1. SiO2(101) (α-cristobalite, 4.9 single silanols/nm²), band of the O-H stretch of hydrogen-bonded OH bonded to Ta (one mode per cell) at the reacting site after the step Ta-O-H* + HfCl4 → Ta-O-HfCl3* + HCl (earlier: TaCl5 binds at O-H and loses Cl as HCl, then H2O replaces the grafted group's Cl with OH, releasing HCl (four times)), 1.6 nm² supercell: r2SCAN+rVV10 (remark: such values missed their lab check in r2SCAN+rVV10; the product may have lower forms; rough for a hydrogen-bonded group) Morse estimate of the anharmonic vibrational wave number 3186 cm-1